Task: estimate the r2SCAN meta-GGA result for intermetallic SrHfZrIr<sub>2</sub> (I-4m2, no. 119).
Answer: states at the Fermi level per eV per atom of its element (Sr 4d) 0.53, states at the Fermi level per eV per atom of its element (Hf 5d) 0.97, states at the Fermi level per eV per atom of its element (Zr 4d) 1.10 and states at the Fermi level per eV per atom of its element (Ir 5d) 0.21

Q: What does r2SCAN meta-GGA give for intermetallic La<sub>2</sub>PdAu (P2<sub>1</sub>/m, no. 11)?
A: The states at the Fermi level per eV per atom of its element (La 5d) is 1.21, the states at the Fermi level per eV per atom of its element (La 4f) is 0.12, the states at the Fermi level per eV per atom of its element (Pd 4d) is 0.11 and the states at the Fermi level per eV per atom of its element (Au 5d) is 0.054.